According to r²SCAN+rVV10, NbS2Cl2 in C2/m has a ⟨V_Bader⟩(Nb) of 11.8 Å3, a ⟨V_Bader⟩(S) of 22.8 Å3 and a ⟨V_Bader⟩(Cl) of 25.4 Å3. According to DFT (r2SCAN), Ti4AlSnC2 in P-6m2 has a ⟨V_Bader⟩(Ti) of 10.0 Å3, a ⟨V_Bader⟩(Al) of 23.0 Å3, a ⟨V_Bader⟩(Sn) of 25.3 Å3 and a ⟨V_Bader⟩(C) of 13.4 Å3. According to DFT (r2SCAN), Nd2(HPO3)3·H2O in P21/c has a ⟨V_Bader⟩(Nd) of 16.4 Å3, a ⟨V_Bader⟩(H) of 6.1 Å3, a ⟨V_Bader⟩(P) of 3.7 Å3 and a ⟨V_Bader⟩(O) of 16.3 Å3. According to DFT (r2SCAN), V8MoRu2 in C2/m has a ⟨V_Bader⟩(V) of 11.4 Å3, a ⟨V_Bader⟩(Mo) of 18.0 Å3 and a ⟨V_Bader⟩(Ru) of 19.0 Å3. According to DFT (r2SCAN), La2In3Si in Pmm2 has a ⟨V_Bader⟩(La) of 25.5 Å3, a ⟨V_Bader⟩(In) of 29.0 Å3 and a ⟨V_Bader⟩(Si) of 27.1 Å3. According to DFT (r2SCAN), NaMgGa(SO4)3 in R3c has a ⟨V_Bader⟩(Na) of 9.2 Å3, a ⟨V_Bader⟩(Mg) of 4.4 Å3, a ⟨V_Bader⟩(Ga) of 6.9 Å3, a ⟨V_Bader⟩(S) of 3.4 Å3 and a ⟨V_Bader⟩(O) of 15.8 Å3. According to r²SCAN+U+rVV10, Rb4MnBr7 in C2/m has a ⟨V_Bader⟩(Rb) of 28.7 Å3, a ⟨V_Bader⟩(Mn) of 10.8 Å3 and a ⟨V_Bader⟩(Br) of 39.7 Å3. At the r²SCAN+U level, Y2CoO5 in Pnma shows a ⟨V_Bader⟩(Y) of 12.4 Å3, a ⟨V_Bader⟩(Co) of 8.3 Å3 and a ⟨V_Bader⟩(O) of 14.3 Å3.